According to SevenNet-l3i5 (machine-learned potential), Ti2CuSn in P4/mmm has a C44 of 70.10 GPa, an isotropic Poisson ratio (VRH) of 0.327, a polycrystalline longitudinal sound velocity of 4.975 km/s, a polycrystalline shear wave velocity of 2.525 km/s and a θD from the mean sound velocity of 330.5 K.
According to PET-MAD-S 1.6 (machine-learned potential), MgPt2Ga in P4/mmm has a C44 of 57.42 GPa, an isotropic Poisson ratio (VRH) of 0.335, a polycrystalline longitudinal sound velocity of 4.164 km/s, a polycrystalline shear wave velocity of 2.073 km/s and a θD from the mean sound velocity of 280.8 K.
At the MACE-MPA-0 (machine-learned potential) level, NiAu4Ag in P4/mmm shows a C44 of 40.64 GPa, an isotropic Poisson ratio (VRH) of 0.393, a polycrystalline longitudinal sound velocity of 3.224 km/s, a polycrystalline shear wave velocity of 1.353 km/s and a θD from the mean sound velocity of 177.8 K.
According to PET-MAD-S 1.6 (machine-learned potential), Ta3Nb5 in P4/mmm has a C44 of 21.06 GPa, an isotropic Poisson ratio (VRH) of 0.413, a polycrystalline longitudinal sound velocity of 3.543 km/s, a polycrystalline shear wave velocity of 1.364 km/s and a θD from the mean sound velocity of 175.0 K.
According to MACE-MPA-0 (machine-learned potential), SrYPt2Ga2 in P-3m1 has a C44 of 27.02 GPa, an isotropic Poisson ratio (VRH) of 0.325, a polycrystalline longitudinal sound velocity of 3.479 km/s, a polycrystalline shear wave velocity of 1.771 km/s and a θD from the mean sound velocity of 209.1 K.
According to MACE-MPA-0 (machine-learned potential), SrSc2HfO6 in R-3 has a C44 of 26.74 GPa, an isotropic Poisson ratio (VRH) of 0.265, a polycrystalline longitudinal sound velocity of 5.697 km/s, a polycrystalline shear wave velocity of 3.224 km/s and a θD from the mean sound velocity of 429.5 K.
According to PBEsol, IrRhCdIn in F-43m has a C44 of 105.9 GPa, an isotropic Poisson ratio (VRH) of 0.331, a polycrystalline longitudinal sound velocity of 4.575 km/s, a polycrystalline shear wave velocity of 2.300 km/s and a θD from the mean sound velocity of 303.3 K.
At the PET-OMat-S (machine-learned potential) level, ScRu3B2 in P6/mmm shows a C44 of 117.9 GPa, an isotropic Poisson ratio (VRH) of 0.339, a polycrystalline longitudinal sound velocity of 6.516 km/s, a polycrystalline shear wave velocity of 3.219 km/s and a θD from the mean sound velocity of 460.7 K.